Simulation summary

[PET-OMat-S (machine-learned potential)] L12 Pt3Al, rhodium atom occupying an aluminum lattice site, substituted fraction x = 1/8: substitution energy = 3.2 eV
[HISS] lead tin telluride PbSnTe2, film, in (11-20) orientation,, film thickness ~9 Å, {110}-oriented with respect to the parent cubic axes: E_vac − E_VBM = 4.9 eV
[rev-vdW-DF2] hexagonal Ge2Bi2Te5, arsenic atom occupying a tellurium lattice site (next to 3 Bi and 3 Ge), substituted fraction x = 1/20 (remark: doubtful): substitution energy = 0.7 eV
[DFT-PBEsol] Ag5CuAl4 intermetallic (Pm, no. 6), neutral silver antisite on the aluminum site (site 4 of 4), 40-atom cell, chemical potentials of the pure elements: formation energy E_f = 0.3 eV
[DFT-r2SCAN] MgScNiCu intermetallic (F-43m, no. 216): a = 6.257 Å, density ρ = 5.192 g cm⁻³, average nearest-neighbor distance = 2.709 Å, shortest nearest-neighbor distance = 2.709 Å
[DFT-r2SCAN] scandium sulfide Sc2S3 (Fddd, no. 70), (001) face, 21.8 Å thick film: E_vac − E_VBM = 5.7 eV
[DFT-r2SCAN] Ga4P3Sb (I-42m), (100) surface, 11.2 Å film: electron affinity = 4.6 eV
[DFT-HSE06] yttrium gold silicide YAuSi (P6_3mc, no. 186): density of electronic states g(E) within roughly 0.2 eV on either side of the Fermi level = 0.338 states/eV per atom
[HISS] RuCoNi intermetallic (C2/m, no. 12), (100) face, 5.2 Å thick film: theoretical energy band gap = 0.0 eV
[DFT-HSE06] Sr3Ca5Ni2S12 (R32): directional harmonic mean hole mass ⟨1/m_h*⟩⁻¹ = 0.617 m₀, Ca4NiS6–Sr4NiS6 mixing energy (R-3c endmembers as reference) = -1.382 meV per atom
[DFT-PBEsol] nickel germanide Ni2Ge (P6_3/mmc, no. 194), magnesium atom occupying a germanium lattice site, substituted fraction x = 1/12: density of electronic states g(E) within roughly 0.4 eV on either side of the Fermi level = 0.572 states/eV per atom
[DFT-r2SCAN] cobalt aluminum germanide Co2AlGe2 (P-3m1, no. 164), (0001) face, 4.7 Å thick film: density of electronic states g(E) within roughly 0.2 eV on either side of the Fermi level = 0.460 states/eV per atom
[DFT (LDA)] Ta2V3Ni (R-3m), neutral Ni vacancy, 24-atom cell: density of electronic states g(E) within roughly 0.4 eV on either side of the Fermi level = 1.231 states/eV per atom
[DFT-HSE06] YFe4Ge2, (100) film, about 7 Å thick, with Pb for the outermost Ge (remark: doubtful): workfunction = 4.5 eV
[DFT-HSE06] rubidium palladium hydride Rb2PdH2 (I4/mmm, no. 139): a = 4.343 Å, cell length c = 12.88 Å, density ρ = 3.820 g cm⁻³, average nearest-neighbor distance = 2.214 Å, average distance from Rb to its 5 nearest neighbors = 3.054 Å
[r²SCAN+D3(BJ)] Al4 S5 Se1 (Cm, no. 8): effective mass of electrons = 0.57 m₀
[MS0] LiIrF6 (R-3), Ca substituting for Li, 1 in 4 (remark: doubtful: the cells may differ in a second way, such as a distortion that only some of them made, so their differences needn't come from the stated change): density of electronic states g(E) within roughly 0.4 eV on either side of the Fermi level = 0.375 states/eV per atom
[DFT-HSE06] Cs2CaCd2Te4 (C2/m), neutral Ca-on-Cd antisite, 36-atom cell, from the pure elements: formation energy E_f = -1.8 eV
[DFT-HSE06] Y5Si3 (P63/mcm), La substituting for Y (8-fold site), 1 in 20 (remark: doubtful: it includes the strain energy of another functional's geometry): substitution energy = 0.5 eV
[mBJ] Hg2TeO4 (P2/c): directional harmonic mean hole mass ⟨1/m_h*⟩⁻¹ = 0.904 m₀
[DFT-PBEsol] potassium sodium zinc fluoride K2NaZnF6 (Fm-3m, no. 225), (110) face, 8.8 Å thick film: theoretical energy band gap = 0.0 eV
[DFT-HSE06] Ga2 Ge1 Mg1 N4 (100) surface (I-42m, no. 121), 11.4 Å thick film: electron affinity = 5.6 eV
[DFT-r2SCAN] HfNb2Ir9 intermetallic (P-3m1, no. 164): V/N = 15 A^3/atom
[DFT-r2SCAN] Ag3Zn4Al2 intermetallic (C2/m, no. 12), neutral vacant silver site (next to 2 Ag, 4 Al and 6 Zn), 36-atom cell, chemical potentials of the pure elements: formation energy E_f = 0.5 eV